[GW (G₀W₀@PBE)] zincblende gallium nitride, -1.2% (001) biaxial strain: theoretical energy band gap = 2.98 eV [expt.: unstrained GaN (zincblende, F-43m): band gap 3.3 eV (0 K)]
[HSE03] CrSnTe₃, free-standing 2D crystal: electron affinity = 4.32 eV